Simulation summary

When tetragonal CdCu2I4 (I-42m) is calculated with r2SCAN+rVV10, the mean atomic volume is 32 Å³ per atom. When tetragonal Cr2WSi6 (I4/mmm) is calculated with r2SCAN, the modulus of rigidity (G) is 195 GPa and the E-modulus is 451 GPa. When HfZrO4 (Pc) is calculated with r2SCAN, the density ρ is 8.20 g cm⁻³, the formation energy with respect to competing phases is 19 meV/atom and the E_coh is 7.66 eV/atom. When cubic GaLiRb2F6 (Fm-3m) is calculated with evGW0, the calculated band gap is 11.7 eV. We ran r2SCAN+U on rhombohedral MnLa2GeO6 (R-3) and found that its maximum on-site magnetic moment is 4.17 Bohr magnetons, its saturation magnetization is 0.00 T and its energy of the lowest non-ferromagnetic order relative to the ferromagnetic state is -12 meV per magnetic atom. We ran r2SCAN on monoclinic NaKSO4 (Cc) and found that its density ρ is 2.61 g cm⁻³, its formation energy with respect to competing phases is 25 meV/atom and its E_coh is 4.31 eV/atom. When monoclinic Pd2YB2 (C2/c) is calculated with r2SCAN, the net spin moment is 0.0 Bohr magnetons per atom. When CrVO4-type titanium orthosilicate is calculated with r2SCAN, the net spin moment is 0.0 Bohr magnetons per atom. When Sm4Fe3PdO12 (P21/c) is calculated with r2SCAN, the mean atomic volume is 12 Å³ per atom. When trigonal LiGeP (P3m1) is calculated with HSE06, the calculated band gap is 0.9 eV. When AuTeBr7 (P-1) is calculated with r2SCAN+rVV10, the ΔEf is -0.3 eV/atom. We ran r2SCAN+U on tetragonal VFe2Sb3O12 (I41md) and found that its calculated band gap is 0.6 eV.